Relaxed structures from a DFT study of these cases:
- the reaction Zr(SCH3)3* + CH3SH(g) → Zr(SCH3)4* + H* (on O) at a top Zr atom (originally bonded to 6 O) on bare monoclinic ZrO2(-111)
- the reaction Zr(SCH3)4* + 4 H* (on O) → Zr vacancy holding 4 H + Zr(SCH3)4(g) at a top Zr atom (originally bonded to 6 O) on bare monoclinic ZrO2(-111)
- the reaction Zr* + 4 CH3SH(g) → Zr vacancy holding 4 H + Zr(SCH3)4(g) at a top Zr atom (originally bonded to 6 O) on bare monoclinic ZrO2(-111)
- the etch reaction ZrO2(s) + 4 CH3SH(g) → Zr(SCH3)4(g) + 2 H2O(g) of bulk ZrO2 (P21/c)
- a top Zr atom (originally bonded to 6 O) carrying 3 SCH3 (the surface has 3 H on its O atoms) on bare monoclinic ZrO2(-111)
- a top Zr atom (originally bonded to 6 O) carrying 4 SCH3 (the surface has 4 H on its O atoms) on bare monoclinic ZrO2(-111)

They can include metastable forms and reference structures, such as a clean host or a free molecule. Learned potentials proposed many of the starting structures, and made any amorphous part.

A slab (C4H16O72S4Zr36), relaxed in r2SCAN+rVV10 with the first 36 atoms held:
132
Lattice="11.9703 0 0 -4.9808 11.1149 0 0 0 27.5" pbc="T T F"
O 8.003 3.232 6
O 2.352 6.937 6
O -3.298 10.642 6
O 10.682 0.442 6.446
O 5.031 4.147 6.446
O -0.619 7.852 6.446
O 4.436 0.532 6.537
O -1.214 4.237 6.537
O 5.106 7.942 6.537
O 8.232 0.659 6.926
Zr 9.528 2.347 6.899
O 2.582 4.364 6.926
Zr 3.877 6.052 6.899
O -3.069 8.069 6.926
Zr -1.773 9.757 6.899
O 1.8 2.027 7.142
O 8.12 5.732 7.142
O 2.47 9.437 7.142
Zr 3.832 2.599 7.155
Zr -1.819 6.304 7.155
Zr 4.501 10.009 7.155
Zr 6.307 0.128 7.431
Zr 0.589 0.353 7.428
Zr 0.657 3.833 7.431
Zr 6.909 4.058 7.428
Zr 6.976 7.538 7.431
Zr 1.258 7.763 7.428
O 5.876 2.143 7.948
O 0.226 5.848 7.948
O 6.546 9.553 7.948
O -0.562 2.257 8.149
O 5.758 5.962 8.149
O 0.108 9.667 8.149
O 8.593 3.098 8.498
O 2.943 6.803 8.498
O -2.708 10.508 8.498
O 3.766 2.976 9.141
O -1.88 6.668 9.13
O 4.437 10.357 9.146
O 6.701 0.203 9.515
O 1.043 3.903 9.506
O 7.361 7.62 9.512
O 0.257 0.313 9.722
O 0.92 7.727 9.74
O 6.563 4.014 9.75
Zr 6.203 9.465 10.028
Zr 5.555 2.075 10.061
Zr -0.119 5.774 10.084
O 4.25 0.488 10.172
O -1.393 4.157 10.24
O 4.922 7.869 10.242
Zr -0.286 2.29 10.255
Zr 6.05 6 10.292
Zr 0.405 9.707 10.285
Zr 8.607 3.566 10.534
Zr 2.944 7.286 10.533
Zr -2.673 11.037 10.482
O 9.741 1.704 10.587
O 4.101 5.427 10.61
O -1.557 9.172 10.617
Zr 8.429 0.145 10.806
Zr 2.786 3.868 10.768
Zr -2.815 7.549 10.751
O 1.748 1.921 11.111
O 8.133 5.59 11.076
O 2.46 9.293 11.113
O 7.285 1.965 11.31
O 1.638 5.676 11.292
O -3.994 9.415 11.282
O -1.095 6.689 11.638
O 4.522 2.929 11.668
O 5.252 10.326 11.651
O -0.253 2.673 12.338
O 6.13 6.481 12.334
O 0.441 10.284 12.291
O 2.569 0.031 12.611
O 8.884 3.624 12.641
H -1.067 3.052 12.707
O 3.261 7.286 12.678
O 8.151 0.076 12.922
O 2.433 3.773 12.917
O -3.173 7.482 12.865
Zr 1.486 1.803 13.294
Zr 7.916 5.437 13.261
Zr -3.584 9.506 13.339
Zr 2.107 9.272 13.367
Zr 2.002 5.761 13.541
Zr 7.766 2.142 13.568
Zr 4.546 3.327 13.63
O 6.536 3.942 13.564
O 0.896 7.621 13.592
Zr 5.253 10.535 13.617
Zr -1.148 7.145 13.712
O 0.292 0.148 13.794
O -0.001 5.289 13.82
Zr 5.074 7.195 13.836
O 5.789 1.607 13.923
O 6.499 8.844 13.909
Zr -0.482 11.026 13.89
O 9.805 1.356 14.193
O 4.089 5.348 14.195
O -1.721 9.227 14.18
O 4.005 9.047 14.329
O 3.281 1.755 14.365
O -2.402 5.623 14.469
H 10.545 1.847 14.594
O 1.019 10.111 14.794
O 6.727 6.312 14.916
O 0.266 2.71 14.977
Zr -0.86 4.562 15.543
H 7.269 6.834 15.517
H 0.442 2.333 15.854
S 8.696 3.023 15.9
H 2.762 3.265 16.13
S 1.685 5.454 16.145
S -1.225 7.018 16.39
H 6.731 4.308 16.485
H 0.689 8.48 16.58
C 2.796 4.155 16.759
H 3.81 4.551 16.793
C 7.71 4.148 16.933
H 8.218 5.107 17.034
C 0.015 7.996 17.285
H 2.479 3.879 17.764
H -0.526 8.758 17.844
S -0.803 3.645 17.925
H 7.616 3.697 17.919
H 0.576 7.364 17.968
H 0.948 5.191 18.652
C 0.06 4.74 19.094
H -0.619 5.536 19.401
H 0.343 4.159 19.97

A slab (C4H16O72S4Zr36), relaxed in r2SCAN+rVV10 with the first 36 atoms held:
132
Lattice="11.9703 0 0 -4.9808 11.1149 0 0 0 27.5" pbc="T T F"
O 8.003 3.232 6
O 2.352 6.937 6
O -3.298 10.642 6
O 10.682 0.442 6.446
O 5.031 4.147 6.446
O -0.619 7.852 6.446
O 4.436 0.532 6.537
O -1.214 4.237 6.537
O 5.106 7.942 6.537
O 8.232 0.659 6.926
Zr 9.528 2.347 6.899
O 2.582 4.364 6.926
Zr 3.877 6.052 6.899
O -3.069 8.069 6.926
Zr -1.773 9.757 6.899
O 1.8 2.027 7.142
O 8.12 5.732 7.142
O 2.47 9.437 7.142
Zr 3.832 2.599 7.155
Zr -1.819 6.304 7.155
Zr 4.501 10.009 7.155
Zr 6.307 0.128 7.431
Zr 0.589 0.353 7.428
Zr 0.657 3.833 7.431
Zr 6.909 4.058 7.428
Zr 6.976 7.538 7.431
Zr 1.258 7.763 7.428
O 5.876 2.143 7.948
O 0.226 5.848 7.948
O 6.546 9.553 7.948
O -0.562 2.257 8.149
O 5.758 5.962 8.149
O 0.108 9.667 8.149
O 8.593 3.098 8.498
O 2.943 6.803 8.498
O -2.708 10.508 8.498
O 3.768 2.973 9.144
O -1.877 6.677 9.129
O 4.435 10.358 9.145
O 6.698 0.204 9.518
O 1.045 3.908 9.502
O 7.366 7.62 9.513
O 0.244 0.303 9.721
O 0.926 7.732 9.734
O 6.568 4.014 9.754
Zr 6.207 9.462 10.031
Zr 5.549 2.076 10.065
Zr -0.12 5.775 10.082
O 4.248 0.486 10.183
Zr -0.269 2.288 10.246
O -1.401 4.166 10.211
O 4.919 7.866 10.219
Zr 6.052 5.998 10.292
Zr 0.387 9.712 10.284
Zr 8.614 3.57 10.532
Zr 2.954 7.265 10.508
Zr -2.694 11.058 10.506
O 9.741 1.706 10.59
O 4.109 5.42 10.626
O -1.556 9.175 10.608
Zr 8.439 0.159 10.791
Zr 2.772 3.837 10.78
Zr -2.807 7.559 10.755
O 1.723 1.924 11.114
O 8.149 5.59 11.08
O 2.456 9.286 11.11
O 7.285 1.964 11.319
O 1.65 5.679 11.289
O -3.999 9.412 11.29
O -1.073 6.706 11.634
O 4.511 2.903 11.679
O 5.229 10.314 11.652
O -0.289 2.764 12.281
O 6.178 6.551 12.314
O 0.456 10.279 12.323
O -2.369 11.083 12.604
H -1.083 3.177 12.657
O 8.89 3.616 12.654
O 3.278 7.335 12.66
O 8.129 0.064 12.914
O 2.441 3.794 12.913
O -3.141 7.493 12.878
Zr 7.931 5.45 13.25
Zr 2.187 9.219 13.253
Zr -3.579 9.506 13.357
Zr 1.296 1.96 13.495
O 6.515 3.934 13.475
Zr 2.008 5.765 13.528
Zr 7.743 2.143 13.551
Zr 4.519 3.328 13.64
O 0.945 7.663 13.612
Zr 5.25 10.548 13.623
O 0.263 0.165 13.728
Zr -1.119 7.104 13.726
O 0.042 5.336 13.794
Zr 5.107 7.207 13.823
Zr -0.615 11.067 13.814
O 6.499 8.865 13.918
O 5.782 1.565 13.958
O 4.143 5.39 14.154
O 9.689 1.292 14.346
O 3.257 1.751 14.329
O 3.989 9.057 14.34
O -1.728 9.248 14.265
O -2.362 5.592 14.437
H 10.403 1.849 14.72
O 0.098 2.764 14.859
O 6.746 6.317 14.908
O 0.971 10.054 14.909
H 0.659 9.314 15.459
Zr -0.825 4.445 15.552
H 6.663 5.62 15.572
S 8.503 3.435 15.881
S 1.866 4.771 15.98
H -3.036 6.974 16.436
S -0.6 7.075 16.35
H 2.272 7.067 16.744
H -2.412 8.615 16.731
H 7.518 1.406 16.778
C -2.261 7.555 16.938
H 9.291 1.434 16.996
C 8.38 2.026 17.033
C 2.481 6.059 17.104
H 3.555 5.923 17.235
H 8.252 2.415 18.041
S -0.667 3.784 17.984
H -2.319 7.386 18.011
H 1.976 5.927 18.06
H 9.073 4.758 18.279
C -2.027 4.57 18.909
H -1.68 5.513 19.33
H 9.655 3.913 19.729

A slab (C4H16O72S4Zr36), relaxed in r2SCAN+rVV10 with the first 36 atoms held:
132
Lattice="11.9703 0 0 -4.9808 11.1149 0 0 0 27.5" pbc="T T F"
O 8.003 3.232 6
O 2.352 6.937 6
O -3.298 10.642 6
O 10.682 0.442 6.446
O 5.031 4.147 6.446
O -0.619 7.852 6.446
O 4.436 0.532 6.537
O -1.214 4.237 6.537
O 5.106 7.942 6.537
O 8.232 0.659 6.926
Zr 9.528 2.347 6.899
O 2.582 4.364 6.926
Zr 3.877 6.052 6.899
O -3.069 8.069 6.926
Zr -1.773 9.757 6.899
O 1.8 2.027 7.142
O 8.12 5.732 7.142
O 2.47 9.437 7.142
Zr 3.832 2.599 7.155
Zr -1.819 6.304 7.155
Zr 4.501 10.009 7.155
Zr 6.307 0.128 7.431
Zr 0.589 0.353 7.428
Zr 0.657 3.833 7.431
Zr 6.909 4.058 7.428
Zr 6.976 7.538 7.431
Zr 1.258 7.763 7.428
O 5.876 2.143 7.948
O 0.226 5.848 7.948
O 6.546 9.553 7.948
O -0.562 2.257 8.149
O 5.758 5.962 8.149
O 0.108 9.667 8.149
O 8.593 3.098 8.498
O 2.943 6.803 8.498
O -2.708 10.508 8.498
O 3.766 2.973 9.141
O -1.88 6.667 9.13
O 4.437 10.359 9.145
O 6.7 0.205 9.516
O 1.042 3.897 9.505
O 7.362 7.621 9.511
O 0.257 0.312 9.722
O 6.564 4.013 9.749
O 0.919 7.728 9.739
Zr 6.202 9.465 10.028
Zr 5.555 2.073 10.06
Zr -0.119 5.774 10.085
O 4.249 0.488 10.177
O -1.391 4.155 10.246
O 4.92 7.872 10.24
Zr -0.285 2.288 10.257
Zr 6.05 6 10.287
Zr 0.405 9.708 10.289
Zr 8.607 3.566 10.531
Zr 2.942 7.287 10.531
Zr -2.674 11.033 10.486
O 9.739 1.708 10.587
O 4.102 5.427 10.606
O -1.556 9.171 10.617
Zr 8.428 0.146 10.807
Zr 2.786 3.867 10.765
Zr -2.815 7.549 10.751
O 1.748 1.916 11.118
O 8.139 5.589 11.071
O 2.458 9.295 11.115
O 7.283 1.968 11.316
O 1.641 5.673 11.28
O -3.994 9.414 11.283
O -1.096 6.687 11.64
O 5.251 10.336 11.647
O 4.529 2.934 11.665
O -0.26 2.657 12.346
O 6.148 6.488 12.318
O 0.432 10.286 12.296
O 2.566 0.018 12.623
O 8.866 3.632 12.645
H -1.07 3.04 12.716
O 3.274 7.277 12.672
O 8.151 0.083 12.923
O 2.432 3.768 12.911
O -3.171 7.479 12.863
Zr 1.483 1.797 13.302
Zr 7.917 5.451 13.253
Zr -3.591 9.497 13.348
Zr 2.099 9.274 13.376
Zr 2.016 5.755 13.536
O 0.899 7.615 13.522
Zr 7.759 2.145 13.571
Zr 4.539 3.317 13.627
O 6.54 3.942 13.622
Zr 5.246 10.539 13.615
Zr -1.135 7.145 13.714
O 0.289 0.142 13.816
O 0.004 5.291 13.827
Zr 5.068 7.208 13.809
O 5.785 1.598 13.92
O 6.484 8.832 13.854
Zr -0.487 11.016 13.902
O 9.797 1.362 14.217
O 4.106 5.333 14.185
O -1.739 9.202 14.214
O 3.999 9.061 14.325
O 3.275 1.756 14.374
O -2.405 5.624 14.466
H 10.541 1.844 14.62
O 1.01 10.105 14.796
O 6.684 6.33 14.922
O 0.282 2.732 14.98
Zr -0.867 4.585 15.541
H 6.427 5.577 15.465
H 0.55 2.438 15.865
S 8.701 3.043 15.915
S 1.743 5.529 16.116
H -3.238 7.248 16.083
H 2.881 3.371 16.202
S -0.807 7.056 16.44
C 2.859 4.279 16.809
H 7.958 5.203 16.77
C -2.512 7.579 16.827
H 6.686 3.947 16.885
H 3.859 4.704 16.885
H -2.513 8.668 16.885
C 7.753 4.157 16.99
H 11.008 1.429 17.331
H 2.486 4.027 17.801
H -2.785 7.171 17.8
S -0.525 3.768 17.95
H 8.045 3.957 18.02
C 10.847 2.061 18.207
H 9.783 2.048 18.433
H -0.571 1.643 19.048

A slab (C4H16O72S4Zr36), relaxed in r2SCAN+rVV10 with the first 36 atoms held:
132
Lattice="11.9703 0 0 -4.9808 11.1149 0 0 0 27.5" pbc="T T F"
O 8.003 3.232 6
O 2.352 6.937 6
O -3.298 10.642 6
O 10.682 0.442 6.446
O 5.031 4.147 6.446
O -0.619 7.852 6.446
O 4.436 0.532 6.537
O -1.214 4.237 6.537
O 5.106 7.942 6.537
O 8.232 0.659 6.926
Zr 9.528 2.347 6.899
O 2.582 4.364 6.926
Zr 3.877 6.052 6.899
O -3.069 8.069 6.926
Zr -1.773 9.757 6.899
O 1.8 2.027 7.142
O 8.12 5.732 7.142
O 2.47 9.437 7.142
Zr 3.832 2.599 7.155
Zr -1.819 6.304 7.155
Zr 4.501 10.009 7.155
Zr 6.307 0.128 7.431
Zr 0.589 0.353 7.428
Zr 0.657 3.833 7.431
Zr 6.909 4.058 7.428
Zr 6.976 7.538 7.431
Zr 1.258 7.763 7.428
O 5.876 2.143 7.948
O 0.226 5.848 7.948
O 6.546 9.553 7.948
O -0.562 2.257 8.149
O 5.758 5.962 8.149
O 0.108 9.667 8.149
O 8.593 3.098 8.498
O 2.943 6.803 8.498
O -2.708 10.508 8.498
O 3.769 2.973 9.144
O -1.878 6.676 9.13
O 4.435 10.358 9.144
O 6.698 0.206 9.519
O 1.045 3.909 9.501
O 7.366 7.619 9.514
O 0.244 0.303 9.721
O 0.924 7.731 9.734
O 6.568 4.014 9.754
Zr 6.208 9.461 10.029
Zr 5.55 2.077 10.067
Zr -0.121 5.775 10.081
O 4.249 0.486 10.182
Zr -0.269 2.288 10.247
O -1.402 4.167 10.208
O 4.92 7.865 10.219
Zr 6.051 5.997 10.294
Zr 0.386 9.713 10.283
Zr 8.614 3.57 10.534
Zr 2.953 7.267 10.507
Zr -2.693 11.059 10.504
O 9.743 1.704 10.592
O 4.107 5.421 10.624
O -1.558 9.174 10.608
Zr 8.438 0.159 10.79
Zr 2.774 3.837 10.779
Zr -2.809 7.557 10.757
O 1.724 1.924 11.111
O 8.146 5.589 11.085
O 2.453 9.289 11.106
O 7.288 1.965 11.319
O 1.648 5.681 11.29
O -3.999 9.412 11.289
O -1.074 6.706 11.636
O 4.511 2.904 11.681
O 5.229 10.304 11.653
O -0.283 2.774 12.278
O 6.168 6.545 12.321
O 0.454 10.274 12.324
O -2.362 11.087 12.601
H -1.079 3.183 12.654
O 8.9 3.615 12.657
O 3.268 7.345 12.655
O 8.127 0.062 12.914
O 2.44 3.794 12.908
O -3.143 7.495 12.879
Zr 7.925 5.44 13.26
Zr 2.185 9.218 13.25
Zr -3.574 9.512 13.351
Zr 1.305 1.963 13.486
O 6.517 3.929 13.459
Zr 2.005 5.767 13.519
Zr 7.746 2.143 13.551
Zr 4.521 3.336 13.644
O 0.941 7.662 13.626
Zr 5.256 10.549 13.62
O 0.266 0.17 13.707
Zr -1.123 7.101 13.726
O 0.03 5.336 13.792
Zr 5.107 7.213 13.829
Zr -0.611 11.073 13.816
O 5.784 1.567 13.955
O 6.511 8.877 13.963
O 4.136 5.4 14.128
O 9.706 1.295 14.314
O 3.261 1.755 14.328
O 3.993 9.054 14.337
O -1.734 9.252 14.27
O -2.379 5.609 14.46
H 10.409 1.854 14.703
O 0.111 2.763 14.857
O 6.731 6.291 14.899
O 0.973 10.057 14.909
H 0.657 9.322 15.461
Zr -0.813 4.437 15.553
H 7.249 6.666 15.616
S 8.562 3.405 15.89
S 1.883 4.76 15.967
S -0.601 7.075 16.357
H -2.737 8.227 16.358
H 8.623 1.059 16.549
H 2.288 7.075 16.677
H -2.9 6.54 16.936
C -2.283 7.439 16.965
C 8.429 2.007 17.05
C 2.515 6.075 17.05
H 3.593 5.949 17.153
H 7.428 1.994 17.479
H 9.177 2.149 17.83
S -0.625 3.83 18.003
H 2.036 5.959 18.022
H -2.217 7.787 17.994
H 9.029 4.527 18.4
C -1.998 4.57 18.945
H -1.765 5.608 19.18
H 9.867 4.021 19.88

A slab (C4H16O72S4Zr36), relaxed in r2SCAN+rVV10 with the first 36 atoms held:
132
Lattice="11.9703 0 0 -4.9808 11.1149 0 0 0 27.5" pbc="T T F"
O 8.003 3.232 6
O 2.352 6.937 6
O -3.298 10.642 6
O 10.682 0.442 6.446
O 5.031 4.147 6.446
O -0.619 7.852 6.446
O 4.436 0.532 6.537
O -1.214 4.237 6.537
O 5.106 7.942 6.537
O 8.232 0.659 6.926
Zr 9.528 2.347 6.899
O 2.582 4.364 6.926
Zr 3.877 6.052 6.899
O -3.069 8.069 6.926
Zr -1.773 9.757 6.899
O 1.8 2.027 7.142
O 8.12 5.732 7.142
O 2.47 9.437 7.142
Zr 3.832 2.599 7.155
Zr -1.819 6.304 7.155
Zr 4.501 10.009 7.155
Zr 6.307 0.128 7.431
Zr 0.589 0.353 7.428
Zr 0.657 3.833 7.431
Zr 6.909 4.058 7.428
Zr 6.976 7.538 7.431
Zr 1.258 7.763 7.428
O 5.876 2.143 7.948
O 0.226 5.848 7.948
O 6.546 9.553 7.948
O -0.562 2.257 8.149
O 5.758 5.962 8.149
O 0.108 9.667 8.149
O 8.593 3.098 8.498
O 2.943 6.803 8.498
O -2.708 10.508 8.498
O 3.77 2.98 9.139
O -1.869 6.681 9.126
O 4.444 10.381 9.138
O 6.703 0.22 9.516
O 1.042 3.912 9.515
O 7.367 7.629 9.509
O 0.259 0.325 9.712
O 0.912 7.726 9.74
O 6.558 4.015 9.752
Zr 6.205 9.477 10.021
O 4.251 0.476 10.141
Zr 5.552 2.077 10.057
Zr -0.119 5.775 10.083
O -1.398 4.151 10.207
O 4.921 7.881 10.189
Zr -0.295 2.294 10.262
Zr 6.033 6.019 10.301
Zr 0.421 9.71 10.313
Zr 8.607 3.582 10.536
Zr 2.942 7.32 10.515
Zr -2.662 11.036 10.471
O 9.74 1.728 10.622
O 4.102 5.429 10.616
Zr -2.823 7.553 10.731
O -1.53 9.154 10.669
Zr 8.423 0.143 10.804
Zr 2.791 3.875 10.763
O 1.759 1.916 11.09
O 8.094 5.611 11.065
O 2.48 9.313 11.09
O 7.288 1.985 11.327
O 1.646 5.685 11.302
O -3.99 9.439 11.267
O -1.185 6.546 11.647
O 5.27 10.365 11.626
O 4.496 2.887 11.665
O 0.511 10.42 12.281
O -0.228 2.692 12.372
O 6.117 6.573 12.351
O 2.612 0.022 12.603
O 3.353 7.322 12.598
O 8.895 3.679 12.662
H -1.043 3.051 12.757
O -3.164 7.526 12.832
O 8.169 0.102 12.906
O 2.428 3.792 12.909
O 0.775 7.707 13.013
Zr 1.576 1.791 13.244
Zr 7.854 5.512 13.213
Zr -3.594 9.514 13.33
O 6.507 3.973 13.409
Zr 2.141 9.207 13.433
Zr 7.756 2.16 13.508
Zr 2.028 5.863 13.473
Zr 4.544 3.351 13.617
Zr -1.099 7.245 13.646
Zr 5.287 10.622 13.587
O 0.32 0.211 13.78
Zr 5.014 7.247 13.894
O 6.517 8.892 13.894
Zr -0.432 11.044 13.881
O 5.844 1.642 14.031
O 4.066 5.315 14.183
O -1.723 9.216 14.2
O 3.337 1.745 14.344
O 0.182 5.468 14.26
O 4.095 9.166 14.276
O 9.653 1.347 14.406
O -2.438 5.732 14.446
O 1 10.039 14.815
H 10.277 1.944 14.85
O 6.689 6.338 14.915
O 2.486 7.33 14.96
S 0.493 2.856 15.532
H 6.658 5.659 15.601
Zr -1.188 4.83 15.739
H 1.943 7.453 15.75
S 8.379 3.531 15.914
S -0.451 7.222 16.315
H -0.144 0.689 16.41
C 0.44 1.534 16.776
H -2.748 7.776 16.83
H 7.435 1.543 16.895
H 1.461 1.205 16.969
H 9.203 1.568 17.083
C 8.298 2.169 17.123
C -1.779 7.991 17.283
H -1.613 9.068 17.296
H -0.009 1.934 17.684
H 8.194 2.594 18.119
S -1.387 4.422 18.196
H 1.05 4.445 18.297
H -1.764 7.592 18.296
H 0.358 5.98 18.846
C 0.241 4.897 18.871
H 0.298 4.548 19.901

A slab (C4H16O72S4Zr36), relaxed in r2SCAN+rVV10 with the first 36 atoms held:
132
Lattice="11.9703 0 0 -4.9808 11.1149 0 0 0 27.5" pbc="T T F"
O 8.003 3.232 6
O 2.352 6.937 6
O -3.298 10.642 6
O 10.682 0.442 6.446
O 5.031 4.147 6.446
O -0.619 7.852 6.446
O 4.436 0.532 6.537
O -1.214 4.237 6.537
O 5.106 7.942 6.537
O 8.232 0.659 6.926
Zr 9.528 2.347 6.899
O 2.582 4.364 6.926
Zr 3.877 6.052 6.899
O -3.069 8.069 6.926
Zr -1.773 9.757 6.899
O 1.8 2.027 7.142
O 8.12 5.732 7.142
O 2.47 9.437 7.142
Zr 3.832 2.599 7.155
Zr -1.819 6.304 7.155
Zr 4.501 10.009 7.155
Zr 6.307 0.128 7.431
Zr 0.589 0.353 7.428
Zr 0.657 3.833 7.431
Zr 6.909 4.058 7.428
Zr 6.976 7.538 7.431
Zr 1.258 7.763 7.428
O 5.876 2.143 7.948
O 0.226 5.848 7.948
O 6.546 9.553 7.948
O -0.562 2.257 8.149
O 5.758 5.962 8.149
O 0.108 9.667 8.149
O 8.593 3.098 8.498
O 2.943 6.803 8.498
O -2.708 10.508 8.498
O 3.756 2.956 9.146
O -1.883 6.664 9.135
O 4.434 10.34 9.138
O 6.689 0.202 9.503
O 1.041 3.894 9.515
O 7.361 7.599 9.509
O 0.254 0.308 9.723
O 6.569 4.011 9.747
O 0.93 7.728 9.741
Zr 5.514 2.065 10.043
Zr -0.117 5.785 10.082
Zr 6.236 9.455 10.051
O 4.238 0.483 10.226
Zr -0.284 2.278 10.257
O -1.381 4.161 10.265
Zr 6.055 5.991 10.294
O 4.94 7.87 10.296
Zr 0.409 9.707 10.283
O 9.718 1.73 10.549
Zr 8.618 3.595 10.508
Zr 2.954 7.283 10.527
Zr -2.699 10.981 10.52
O 4.082 5.424 10.563
O -1.537 9.158 10.604
Zr 8.459 0.128 10.76
Zr 2.784 3.868 10.777
Zr -2.828 7.559 10.78
O 1.745 1.893 11.131
O 8.139 5.601 11.087
O 2.482 9.298 11.118
O 7.26 1.943 11.28
O 1.646 5.679 11.298
O -3.982 9.381 11.267
O -1.082 6.696 11.639
O 5.269 10.424 11.609
O 4.558 2.981 11.68
O 6.069 6.302 12.348
O 0.492 10.29 12.286
O -0.325 2.559 12.366
O 8.8 3.6 12.622
H -1.099 3.027 12.713
O 3.26 7.294 12.68
O -2.456 11.074 12.686
O 8.244 0.122 12.919
O 2.426 3.752 12.91
O -3.176 7.43 12.901
Zr 1.481 1.754 13.3
Zr 7.883 5.441 13.299
Zr 7.577 2.122 13.355
Zr 2.114 9.258 13.375
Zr 2.027 5.759 13.54
O 6.339 8.824 13.491
O 0.917 7.6 13.638
Zr -3.604 9.43 13.573
Zr 5.256 10.548 13.599
Zr 4.49 3.326 13.658
O 0.045 5.228 13.745
Zr -1.14 7.078 13.701
O 0.226 0.136 13.84
O 6.54 3.924 13.794
Zr 5.071 7.202 13.816
O 5.719 1.585 13.856
Zr -0.507 10.967 13.868
O -1.54 9.124 14.073
O 4.049 5.336 14.215
O 3.286 1.73 14.359
O 3.996 9.091 14.367
O -2.373 5.432 14.461
O 1.061 10.146 14.794
O 6.758 6.482 14.896
O 0.535 2.739 14.982
S 9.522 1.792 15.131
H 7.274 7.24 15.277
Zr -0.741 4.455 15.455
O -3.869 8.805 15.488
H 0.487 2.179 15.77
H -3.086 8.54 15.99
H 2.716 3.24 16.142
H 7.805 0.429 16.191
S 1.663 5.436 16.188
S -1.209 6.903 16.372
C 8.529 1.167 16.543
H 0.752 8.32 16.523
C 2.777 4.126 16.773
H 3.792 4.521 16.786
H 8.028 2.013 17.01
C 0.013 7.939 17.224
H 9.206 0.718 17.266
H -0.533 8.778 17.656
S -1.046 3.428 17.754
H 2.481 3.852 17.785
H 0.501 7.372 18.013
H 0.5 4.941 18.862
C -0.53 4.623 19.028
H -1.18 5.496 18.995
H -0.608 4.144 20.002

A slab (C4H16O72S4Zr36), relaxed in r2SCAN+rVV10 with the first 36 atoms held:
132
Lattice="11.9703 0 0 -4.9808 11.1149 0 0 0 27.5" pbc="T T F"
O 8.003 3.232 6
O 2.352 6.937 6
O -3.298 10.642 6
O 10.682 0.442 6.446
O 5.031 4.147 6.446
O -0.619 7.852 6.446
O 4.436 0.532 6.537
O -1.214 4.237 6.537
O 5.106 7.942 6.537
O 8.232 0.659 6.926
Zr 9.528 2.347 6.899
O 2.582 4.364 6.926
Zr 3.877 6.052 6.899
O -3.069 8.069 6.926
Zr -1.773 9.757 6.899
O 1.8 2.027 7.142
O 8.12 5.732 7.142
O 2.47 9.437 7.142
Zr 3.832 2.599 7.155
Zr -1.819 6.304 7.155
Zr 4.501 10.009 7.155
Zr 6.307 0.128 7.431
Zr 0.589 0.353 7.428
Zr 0.657 3.833 7.431
Zr 6.909 4.058 7.428
Zr 6.976 7.538 7.431
Zr 1.258 7.763 7.428
O 5.876 2.143 7.948
O 0.226 5.848 7.948
O 6.546 9.553 7.948
O -0.562 2.257 8.149
O 5.758 5.962 8.149
O 0.108 9.667 8.149
O 8.593 3.098 8.498
O 2.943 6.803 8.498
O -2.708 10.508 8.498
O 3.769 2.959 9.143
O -1.879 6.665 9.143
O 4.434 10.371 9.129
O 6.694 0.217 9.505
O 1.042 3.905 9.516
O 7.361 7.602 9.51
O 0.251 0.316 9.717
O 6.562 4.014 9.747
O 0.922 7.715 9.745
Zr 6.226 9.471 10.038
Zr 5.552 2.061 10.062
Zr -0.141 5.779 10.079
O 4.243 0.479 10.193
O -1.394 4.158 10.244
Zr -0.286 2.287 10.263
Zr 6.045 5.995 10.288
O 4.93 7.873 10.254
Zr 0.41 9.71 10.276
Zr 8.601 3.586 10.538
Zr 2.958 7.301 10.51
Zr -2.689 10.981 10.503
O 9.74 1.743 10.602
O 4.072 5.421 10.577
O -1.527 9.142 10.618
Zr 8.432 0.166 10.776
Zr 2.797 3.841 10.751
Zr -2.836 7.568 10.778
O 1.764 1.88 11.103
O 8.116 5.608 11.085
O 2.476 9.304 11.077
O -3.986 9.401 11.248
O 7.285 1.987 11.313
O 1.629 5.662 11.323
O 5.233 10.405 11.589
O 4.541 2.942 11.678
O -1.086 6.631 11.689
O 6.047 6.34 12.345
O 0.501 10.343 12.258
O -0.215 2.678 12.368
O 3.279 7.304 12.636
O 8.842 3.674 12.672
O -2.417 11.078 12.663
H -1.042 2.991 12.765
O 8.159 0.089 12.897
O 2.429 3.734 12.889
O -3.182 7.481 12.859
Zr 1.538 1.718 13.26
Zr 7.852 5.486 13.267
Zr 2.129 9.286 13.325
Zr 1.991 5.744 13.406
O 0.915 7.61 13.454
O 6.349 8.817 13.521
Zr 7.751 2.165 13.567
Zr 4.525 3.329 13.644
Zr -3.613 9.445 13.554
Zr 5.223 10.561 13.559
O 6.497 3.978 13.662
Zr -1.102 7.186 13.721
O 0.244 0.148 13.759
Zr 5.043 7.238 13.822
O 5.801 1.619 13.91
Zr -0.451 11.018 13.859
O -1.54 9.158 14.067
O 9.734 1.385 14.243
O 3.328 1.733 14.338
O 0.206 5.319 14.314
O 3.885 5.38 14.294
O 3.98 9.076 14.352
O -2.436 5.723 14.519
H 10.437 1.895 14.688
O 1.054 10.099 14.769
O 6.726 6.489 14.897
H 7.254 7.229 15.285
O -3.845 8.84 15.494
S 0.432 2.709 15.564
Zr -1.193 4.714 15.767
S 8.509 3.097 15.974
H -3.054 8.737 16.037
H 6.474 4.39 16.198
H 1.612 6.596 16.244
H 1.343 8.369 16.297
H 0.745 0.477 16.421
S -0.737 7.193 16.457
C 1.05 7.407 16.717
H 11.107 1.119 16.847
C 0.196 1.355 16.76
C 7.267 4.08 16.874
H 7.733 4.965 17.302
H 0.559 1.689 17.728
H 6.877 3.46 17.679
H 1.261 7.388 17.785
S -1.417 4.236 18.208
H 0.787 5.118 18.765
H -0.511 6.278 19.13
C -0.224 5.228 19.158
H -0.239 4.874 20.188
